Computed values

Calculations on H_i close to the Ge(001)–Al₂O₃ boundary (0.7 Å into the amorphous Al2O3 from interface 1, the upper (001) face of Ge against Al2O3, bonded to 1 O at charge +1, bonded to 1 O at charge -1) with HSE06 (remark: one site in one model; includes a wider rearrangement of the stack; the H stays a proton, with its electrons on the stack's own atoms; its depth differs with its charge; this method missed its lab check; includes rebonding) yield a mass-weighted displacement ΔQ between the charge states (+1/-1) of 14.4 amu^½ Å.
With HSE06, we obtain for Au on Si's site next to interstitial Si in diamond cubic Si in Fd-3m (net spin 1 μB at charge 0 and 0 μB at charge -1, in a metastable form at charge -1) (remark: it has rearranged away from the named sites; one charge is never the lowest (negative U)) a mass-weighted displacement ΔQ between the charge states (0/-1) of 0.24 amu^½ Å and a largest displacement of an atom between the charge states (0/-1) of 0.01 Å.
Calculations on interstitial B in alpha-quartz SiO2 in P3221 (net spin 1 μB at charge 0 and 0 μB at charge -1, in a metastable form at charge 0) with HISS (remark: one charge is never the lowest (negative U)) yield a mass-weighted displacement ΔQ between the charge states (0/-1) of 7.27 amu^½ Å and a largest displacement of an atom between the charge states (0/-1) of 1.33 Å.
With HSE06, we obtain for N on O's site near the interface of Al2O3 on GaN(0001) (0.8 Å into the amorphous Al2O3 from interface 1, the Ga face, (0001), of GaN against Al2O3, at a site bonded to 2 Al + 1 Ga) (remark: one site in one model; this method missed its lab check; includes rebonding) a mass-weighted displacement ΔQ between the charge states (+1/0) of 13.4 amu^½ Å.
Calculations on a N-on-O substitution adjacent to an O vacancy in c-In₂O₃ (N↑ − N↓ equivalent to 1 μB at q = +2 and 0 μB at q = +1, higher-lying local minimum at q = +1) with DD-r2SCAN (remark: one charge is never the lowest (negative U)) yield a mass-weighted displacement ΔQ between the charge states (+2/+1) of 3.37 amu^½ Å and a largest displacement of an atom between the charge states (+2/+1) of 0.36 Å.
With r2SCAN, we obtain for Na on Zn's site next to a vacancy of O in wurtzite ZnO in P63mc (net spin 1 μB at charge 0 and 0 μB at charge -1) (remark: one charge is never the lowest (negative U)) a mass-weighted displacement ΔQ between the charge states (0/-1) of 5.47 amu^½ Å and a largest displacement of an atom between the charge states (0/-1) of 0.40 Å.
With HISS, we obtain for Ti in an interstitial position in GaAs (spin magnetic moments of 2 and 3 μB in charge states +2 and +1, respectively) a mass-weighted displacement ΔQ between the charge states (+2/+1) of 1.55 amu^½ Å and a largest displacement of an atom between the charge states (+2/+1) of 0.09 Å.
With HSE06, we obtain for nitrogen vacancy near the Si₃N₄/GaN(11̄00) interface (interface 2, depth 2.5 Å into a-Si₃N₄, 3 silicon neighbors) (remark: one site in one model; not converged with the cell's size; this method missed its lab check; includes rebonding) a mass-weighted displacement ΔQ between the charge states (+3/+1) of 6.6 amu^½ Å.
With HISS, we obtain for W in an interstitial position in alpha-Al₂O₃ (spin magnetic moments of 2 and 1 μB in charge states +2 and +1, respectively) a mass-weighted displacement ΔQ between the charge states (+2/+1) of 1.02 amu^½ Å and a largest displacement of an atom between the charge states (+2/+1) of 0.07 Å.
Calculations on an Al-on-Hf substitution adjacent to an O vacancy in monoclinic HfO₂ (O site, CN = 3 (Hf), d_avg = 2.08 Å, M = 0 μB (q = +1), 1 μB (q = 0)) with HSE06 yield a mass-weighted displacement ΔQ between the charge states (+1/0) of 3.39 amu^½ Å and a largest displacement of an atom between the charge states (+1/0) of 0.20 Å.
With HISS, we obtain for a B-on-Si substitution adjacent to a Mg-on-Si substitution in 4H-SiC in P6₃mc (on two quasi-cubic Si lattice sites, total spin moment 1 μB in the -2 charge state and 0 μB in the -3 charge state, a metastable rather than ground state in the -3 charge state) (remark: the pair isn't bound at some charges) a mass-weighted displacement ΔQ between the charge states (-2/-3) of 0.79 amu^½ Å and a largest displacement of an atom between the charge states (-2/-3) of 0.08 Å.
Calculations on Zr on Y's site in cubic Y2O3 in Ia-3 (on the Y site with 6 O neighbours at a mean 2.28 Å, net spin 1 μB at charge 0 and 0 μB at charge -1, in a metastable form at charge 0) with HISS yield a mass-weighted displacement ΔQ between the charge states (0/-1) of 3.16 amu^½ Å and a largest displacement of an atom between the charge states (0/-1) of 0.30 Å.
Calculations on K on Al's site in wurtzite AlN in P63mc (net spin 0 μB at charge +2 and 1 μB at charge +1) with HSE06 (remark: the spin is unsure; may be a broken-symmetry spin state) yield a mass-weighted displacement ΔQ between the charge states (+2/+1) of 1.21 amu^½ Å and a largest displacement of an atom between the charge states (+2/+1) of 0.10 Å.
With HSE06, we obtain for H interstitial near the a-SiO₂/β-Ga₂O₃(010) interface (0.0 Å into the β-Ga2O3 from interface 2, bonded to 1 O at charge +1, bonded to 1 Ga at charge -1) (remark: one site in one model; one charge is only metastable; this method missed its lab check; includes rebonding) a mass-weighted displacement ΔQ between the charge states (+1/-1) of 7.9 amu^½ Å.
With DD-r2SCAN, we obtain for Mn on Ti's site in rutile TiO2 in P42/mnm (net spin 4 μB at charge +1 and 3 μB at charge 0) (remark: the same atoms are lower as another defect; depends on the cell's size) a mass-weighted displacement ΔQ between the charge states (+1/0) of 3.64 amu^½ Å and a largest displacement of an atom between the charge states (+1/0) of 0.25 Å.
Calculations on a P-on-Ge substitution adjacent to a Si vacancy in zincblende SiGe in F4̄3m (ordered-alloy cell, N↑ − N↓ equivalent to 1 μB with defect charge 0 and 2 μB with defect charge -1) with DD-r2SCAN (remark: the spin is unsure) yield a mass-weighted displacement ΔQ between the charge states (0/-1) of 3.64 amu^½ Å and a largest displacement of an atom between the charge states (0/-1) of 0.23 Å.
With HSE06, we obtain for interstitial-type O defect near the boundary of non-crystalline HfO₂ on non-crystalline SiO₂ (distance to interface 1 = 4.0 Å, in a-SiO₂, CN(O) = 2 at q = +2, CN(Hf) = 3 at q = -2) (remark: one site in one model; the defect moves or rebonds away from this site; not converged with the cell's size; its depth differs with its charge; this method missed its lab check; includes rebonding) a mass-weighted displacement ΔQ between the charge states (0/-2) of 24.4 amu^½ Å.
With HSE06, we obtain for a Hf-on-Si substitution adjacent to a N vacancy in β-Si₃N₄ in P6₃/m (N site, CN = 3 (Si), d_avg = 1.73 Å, M = 1 μB (q = 0), 0 μB (q = -1)) a mass-weighted displacement ΔQ between the charge states (0/-1) of 1.63 amu^½ Å and a largest displacement of an atom between the charge states (0/-1) of 0.11 Å.
With r2SCAN, we obtain for C on B's site in h-BN in P63/mmc (net spin 0 μB at charge +1 and 1 μB at charge 0) a mass-weighted displacement ΔQ between the charge states (+1/0) of 0.63 amu^½ Å and a largest displacement of an atom between the charge states (+1/0) of 0.13 Å.
With r2SCAN, we obtain for a Pd substitutional in diamond (C) (spin magnetic moments of 0 and 1 μB in charge states +2 and +1, respectively) a mass-weighted displacement ΔQ between the charge states (+2/+1) of 1.23 amu^½ Å and a largest displacement of an atom between the charge states (+2/+1) of 0.11 Å.
Calculations on vanadium (V, which isn't a vacancy) on Mg's site in MgO in Fm-3m (net spin 1 μB at charge +2 and 2 μB at charge +1) with DD-r2SCAN yield a mass-weighted displacement ΔQ between the charge states (+2/+1) of 1.23 amu^½ Å and a largest displacement of an atom between the charge states (+2/+1) of 0.15 Å.
With DD-r2SCAN, we obtain for Ni on Zr's site in monoclinic ZrO2 in P21/c (net spin 1 μB at charge -1 and 2 μB at charge -2) a mass-weighted displacement ΔQ between the charge states (-1/-2) of 2.11 amu^½ Å and a largest displacement of an atom between the charge states (-1/-2) of 0.22 Å.
With HSE06, we obtain for interstitial O near the interface of HfO2 on Ge(001) (1.1 Å into the Ge from interface 1, the upper (001) face of Ge against HfO2, bonded to 2 Ge at charge +2, bonded to 1 Ge + 1 Hf at charge -2) (remark: one site in one model; includes a wider rearrangement of the stack; not converged with the cell's size; this method missed its lab check; includes rebonding) a mass-weighted displacement ΔQ between the charge states (+2/0) of 12.7 amu^½ Å.
Calculations on an Ag-on-Cd substitution in CdTe (spin magnetic moments of 1 and 0 μB in charge states 0 and -1, respectively) with r2SCAN (remark: depends on the cell's size) yield a mass-weighted displacement ΔQ between the charge states (0/-1) of 1.59 amu^½ Å and a largest displacement of an atom between the charge states (0/-1) of 0.04 Å.